Simulation summary

crystal, symmetry, case, theory, remark, m_e* [m_e]
NaO4Rb2Sb, #82, -, GGA-PBEsol, -, 0.45
Sb3AlN2As2, P3m1, -, HSE, -, 0.52
Li2NaRh3S6, #148, -, r²SCAN, doubtful, 0.61
Rb2SCl4, I4/mmm, -, rSCAN, -, 0.93
Ag2CaS2, #164, at 10 GPa, GGA-PBEsol, -, 0.18
LiCuIn2Se2S2, C2, -, HSE, -, 0.19
NaCl3 (sodium trichloride), #166, -, MS1, -, 0.76
CuVF6, R-3, -, GGA-PBEsol, doubtful, 1.40
Ag2Br6Ti, #148, -, rev-vdW-DF2, doubtful, 1.09
HgMg3S7Zn3, #160, -, r²SCAN, -, 0.25
Br2Cl4Sn3, #164, -, rev-vdW-DF2, -, 0.56
Ba2Sr2Se3Te, Pmmm, -1% biaxial strain in the (001) plane, GGA-PBEsol, -, 0.36